compound  case  functional  remark  gas-phase ΔE$_{el}$ part of the activation Gibbs energy at 25 °C [kJ mol⁻¹]  implicit-solvent correction to the activation free energy at 25 °C [kJ mol⁻¹]  ZPE contribution to ΔG‡ at 25 °C [kJ mol⁻¹]  thermal enthalpy contribution to the Gibbs free energy of activation at 25 °C [kJ mol⁻¹]  entropic component of the activation free energy (−TΔS, 25 °C) [kJ mol⁻¹]
the aqueous cleavage of the Si-N bond of Si(NH2)2(OH)-NHSiH3 (a cluster model of silicon nitride) by HF  1 further explicit water, etchant at 1 mol/L, associative path  ωB97M-V/SMD//B3LYP-D4  this method missed its lab check; probably overstates the barrier, as another protonated group would leave first; ωB97M-V's Si-N barriers are far below those from measured etch rates  84.0  -5.9  -7.1  -4.5  10.3
H$_{3}$PO$_{4}$-mediated hydrolytic B-O cleavage of B(OH)F-OSi(OH)$_{3}$ (a cluster representing borosilicate glass) in water  3 further explicit waters, etchant at 1 mol/L, associative path  ωB97M-V/SMD//B3LYP-D4  this method missed its lab check; rough, as its top isn't a saddle  54.8  -6.8  -2.1  -1.5  2.5